Crystal	Symmetry	System	Theory	Result
NbPdSi	Pnma	Au substituting for Pd, 1 in 8	PBEsol	density of states within about 0.4 eV of the Fermi level 0.560 states/eV per atom
monoclinic ordered Sr₀.₂Ca₀.₈S(110)	C2/m, #12	film thickness 11.4 Å	r2SCAN+D3(BJ)	surface energy 1.32 J/m2